Computed values

At the MACE-MPA-0 (machine-learned potential) level, the (001) surface of MoGe2 (Pnma) (4.3 Å film) shows a surface energy of 1.78 J/m2.

According to DFT-PBE, a neutral Y vacancy defect (site 2 of 2) in YScInN3 (Cmmm, orthorhombic) (24-atom cell) (remark: doubtful) has a net spin moment of the cell of 0.927 μB and a largest spin moment on one atom of 0.073 μB.